r²SCAN gives PtNi9 [P-6m2] (spins ferromagnetic) a near-Fermi-level density of states (DOS, window half-width ≈ 0.2 eV) of 1.887 states/eV per atom, a spin polarisation in the vicinity of the Fermi level of -85.32 % and a largest local magnetic moment (spin contribution) of 0.791 Bohr magnetons.